r2SCAN predicts that hexagonal intermetallic Ti₆GaSn (P-6m2, #187) (remark: doubtful) has an electronic density of states near the Fermi level (within about 0.2 eV) of 0.691 states/eV per atom.

PBE predicts that tetragonal intermetallic InCuSn (I4/mmm, #139) (in the AgCuSn lattice) has an electronic density of states near the Fermi level (within about 0.2 eV) of 0.336 states/eV per atom.

LDA predicts that Mn2PtPd5 (P4/mmm) has an electronic density of states near the Fermi level (within about 0.2 eV) of 1.034 states/eV per atom, a spin polarisation of the electronic states near the Fermi level of -2.94 % and a maximum site-projected spin moment of 3.801 μ_B.

PBE predicts that rhombohedral TiHfCN (R3m, #160) (under uniaxial strain of +2.4% in the [1-100] direction) has an electronic density of states near the Fermi level (within about 0.2 eV) of 0.313 states/eV per atom, a mean carrier speed at the Fermi energy of 6.270 10⁵ m/s, a total energy per atom referenced to zero strain of 8.459 meV atom⁻¹ and a σ (uniaxial, tension positive) of 9.940 GPa.

PBEsol gives cubic intermetallic Ag₂NiSn (F-43m, #216) an electronic density of states near the Fermi level (within about 0.2 eV) of 0.419 states/eV per atom and a mean carrier speed at the Fermi energy of 7.978 10⁵ m/s.

PBEsol predicts that CaCu5-type LaNi₅ ((0001) plane strained biaxially by -0.5%) has an electronic density of states near the Fermi level (within about 0.2 eV) of 1.001 states/eV per atom, a spin polarisation of the electronic states near the Fermi level of -25.84 %, a maximum site-projected spin moment of 0.307 μ_B, a total energy per atom referenced to zero strain of 0.630 meV atom⁻¹ and a mean biaxial stress (tension positive) of -1.387 GPa.

PBE gives CrB-type CaSi (under uniaxial strain of -3% in the [010] direction) an electronic density of states near the Fermi level (within about 0.2 eV) of 0.407 states/eV per atom, a mean carrier speed at the Fermi energy of 3.464 10⁵ m/s, a total energy per atom referenced to zero strain of 5.899 meV atom⁻¹ and a σ (uniaxial, tension positive) of -2.730 GPa.

rSCAN gives tetragonal cobalt hafnium silicide (Co₂HfSi₂) (I4/mmm, #139) ((001) plane strained biaxially by -4.5%, remaining dimensions unchanged) an electronic density of states near the Fermi level (within about 0.2 eV) of 0.375 states/eV per atom.

rev-vdW-DF2 gives trigonal B₂NP (P3m1, #156) an electronic density of states near the Fermi level (within about 0.2 eV) of 0.348 states/eV per atom.

r2SCAN gives TiMoCN (P3m1) (-0.5% uniaxial strain along [1-100]) an electronic density of states near the Fermi level (within about 0.2 eV) of 0.342 states/eV per atom.

PBEsol+D3(BJ) predicts that InAuP2 (P-4m2) has an electronic density of states near the Fermi level (within about 0.2 eV) of 0.220 states/eV per atom and a mean carrier speed at the Fermi energy of 6.257 10⁵ m/s.

r2SCAN gives TiGe (P63/mmc) (remark: doubtful) an electronic density of states near the Fermi level (within about 0.2 eV) of 0.378 states/eV per atom.

LDA predicts that orthorhombic intermetallic SrPdGa₃ (Cmcm, #63) has an electronic density of states near the Fermi level (within about 0.2 eV) of 0.316 states/eV per atom.

PBE gives rhombohedral intermetallic MoAg (R-3m, #166) an electronic density of states near the Fermi level (within about 0.2 eV) of 0.728 states/eV per atom.

LDA gives monoclinic Cr₃Se₄ (under uniaxial strain of +0.8% in the [010] direction) an electronic density of states near the Fermi level (within about 0.2 eV) of 0.331 states/eV per atom, a spin polarisation of the electronic states near the Fermi level of 87.97 % and a maximum site-projected spin moment of 3.730 μ_B. When unstrained Cr3Se4 (C2/m) is measured, the ordered moment is 4 μB (for Cr, 4.2 K, Cr I site).

rev-vdW-DF2 predicts that MnP-type FeP ((001) plane strained biaxially by +2%) (remark: not the ground state) has an electronic density of states near the Fermi level (within about 0.2 eV) of 0.521 states/eV per atom, a spin polarisation of the electronic states near the Fermi level of -50.17 % and a maximum site-projected spin moment of 0.419 μ_B. Experiment gives unstrained FeP (MnP type, Pnma) an ordered moment of 0.41 μB (for Fe, double helix).

PBE gives cubic copper tungsten oxide (CuWO₃) (Pm-3m, #221) (in the LiWO₃ lattice) an electronic density of states near the Fermi level (within about 0.2 eV) of 0.233 states/eV per atom.

MS2 predicts that monoclinic intermetallic Nb₂W₅ (C2/m, #12) ((010) plane strained biaxially by -1.5%) has an electronic density of states near the Fermi level (within about 0.2 eV) of 0.418 states/eV per atom.

r2SCAN+rVV10 gives an atomically thin sheet of niobium telluride (NbTe₂) an electronic density of states near the Fermi level (within about 0.2 eV) of 0.978 states/eV per atom and an average in-plane Young's modulus Y_2D of 64.39 N/m.

SCAN predicts that tetragonal intermetallic Li₂NaGa₂ (I4/mmm, #139) has an electronic density of states near the Fermi level (within about 0.2 eV) of 0.380 states/eV per atom.

rev-vdW-DF2 gives FeB-type TiSi an electronic density of states near the Fermi level (within about 0.2 eV) of 0.300 states/eV per atom.

LDA gives cubic SrMoO₃ (Pm-3m, #221) (P = 2 GPa) an electronic density of states near the Fermi level (within about 0.2 eV) of 0.331 states/eV per atom.

AM05 predicts that FeB-type HfSi ((001) plane strained biaxially by +1%) has an electronic density of states near the Fermi level (within about 0.2 eV) of 0.221 states/eV per atom.

PBEsol predicts that trigonal ordered In₁.₅Al₀.₅NP (P3m1, #156) has an electronic density of states near the Fermi level (within about 0.2 eV) of 0.141 states/eV per atom.